H elimination from adsorbed cyclo[CCHCHCHCH] to adsorbed cyclo[CCCHCHCH] plus adsorbed H on the Si-terminated TaSi2(10-12) surface; harmonic transition-state theory on r²SCAN+rVV10//rev-vdW-DF2 (remark: the same calculation in rev-vdW-DF2 missed its lab check on barriers; the surface itself rearranges); log10 of the reverse reaction rate per site in s⁻¹ at unit coverages and 300 °C 1.8
the reaction CHOH* → HCO* + H* on Al-terminated Al3Ta(110); harmonic transition-state theory on r²SCAN+rVV10//rev-vdW-DF2 (remark: the same calculation in rev-vdW-DF2 missed its lab check on barriers; a lower minimum than the products' lies just after the saddle); log10 of the reverse reaction rate per site in s⁻¹ at unit coverages and 300 °C 3.4
elementary step Mo(NH2)I* → Mo(NH2)* + I* on β-Mo2N(001) (Mo/N termination); harmonic transition-state theory on RPBE//rev-vdW-DF2; log10 of the reverse reaction rate per site in s⁻¹ at unit coverages and 300 °C 12.3
reaction CH* → C* + H* on Si/Ti-terminated C54-TiSi2(131) (axes a < b < c); harmonic transition-state theory on r²SCAN+rVV10//rev-vdW-DF2 (remark: the same calculation in rev-vdW-DF2 missed its lab check on barriers; the surface itself rearranges); log10 of the reverse reaction rate per site in s⁻¹ at unit coverages and 300 °C 5.3
reaction Rh(C2H4)2(Cp)* + O* → Rh(C2H4)2* + cyclo[CH(O)CHCHCHCH]* on Rh(211); harmonic transition-state theory on rev-vdW-DF2 (remark: this method missed its lab check on barriers; a pose with a barely broken bond is lower; the barrier may be far too high, as the path may not begin at the reactant's lowest pose; only an estimate, as no saddle converged); log10 of the reverse reaction rate per site in s⁻¹ at unit coverages and 300 °C 0.1
the reaction MoO2Cl2* + Si* → MoO2Cl* + SiCl* on Mo(110) precovered with 16.9 Si per nm², 1.12 nm² cell; harmonic transition-state theory on RPBE//rev-vdW-DF2 (remark: the surface itself rearranges); log10 of the reverse reaction rate per site in s⁻¹ at unit coverages and 300 °C -2.4
the reaction NH3* → NH2* + H* on Ru(0001) precovered with 2.9 tmm per nm², 1.02 nm² cell, tmm: trimethylenemethane; harmonic transition-state theory on RPBE//rev-vdW-DF2; log10 of the reverse reaction rate per site in s⁻¹ at unit coverages and 300 °C 1.9; log10 of the reactive sticking probability at 300 °C, assuming no blocking by the layer -17.7
reaction AlH2(Me-amd)* → AlH(Me-amd)* + H* on Al/Rh-terminated RhAl(110), Me-amd: N,N'-dimethylacetamidinate; harmonic transition-state theory on r²SCAN+rVV10//rev-vdW-DF2 (remark: the same calculation in rev-vdW-DF2 missed its lab check on barriers); log10 of the reverse reaction rate per site in s⁻¹ at unit coverages and 300 °C 12.7; log10 of the reactive sticking coefficient at 300 °C 0.0
SiBr2I2(a) → SiBr2I(a) + I(a) on the Si-terminated (112) face of the tetragonal polymorph of MoSi2; harmonic transition-state theory on optB88-vdW//rev-vdW-DF2 (remark: the same calculation in rev-vdW-DF2 missed its lab check on barriers); log10 of the reverse reaction rate per site in s⁻¹ at unit coverages and 300 °C 4.1; log10 of the reactive sticking coefficient at 300 °C 0.0
reaction Al(CH3CH(CH3)O)(C2H5)2* → Al(CH3CH(CH3)O)(C2H5)* + C2H5* on Al-terminated Al3Ti(110); harmonic transition-state theory on optB88-vdW//rev-vdW-DF2 (remark: the same calculation in rev-vdW-DF2 missed its lab check on barriers; no saddle, as the path falls straight to the products; a reactant or product has no intact minimum); log10 of the reverse reaction rate per site in s⁻¹ at unit coverages and 300 °C 10.3
the reaction Cu(acac)2* + H* → Cu(acac)* + Hacac* on Al-terminated θ-CuAl2(001), Hacac: acetylacetone (enol), acac: acetylacetonate; harmonic transition-state theory on r²SCAN+rVV10//rev-vdW-DF2 (remark: the same calculation in rev-vdW-DF2 missed its lab check on barriers; the surface itself rearranges; the barrier may be far too high, as the path may not begin at the reactant's lowest pose); log10 of the reverse reaction rate per site in s⁻¹ at unit coverages and 300 °C -5.9
reaction Co(CH3CH(CH2)CH3)(tmeda)Cl* + H* → Co(tmeda)Cl* + CH3CH(CH3)CH3* on Al/Co-terminated CoAl(110), tmeda: tetramethylethylenediamine; harmonic transition-state theory on rev-vdW-DF2 (remark: this method missed its lab check on barriers; the barrier may be far too high, as the path may not begin at the reactant's lowest pose; the path may not begin at the reactant's pose; further bonds break past the saddle); log10 of the reverse reaction rate per site in s⁻¹ at unit coverages and 300 °C 0.2